First-principles data

| Compound | System | Theory | Remark | Highest optical phonon frequency at Γ [cm⁻¹] |
|---|---|---|---|---|
| anti-K2NiF4-type Ca4Sb2O | -0.8% biaxial strain in the (001) plane | PBEsol | without LO-TO splitting | 365 |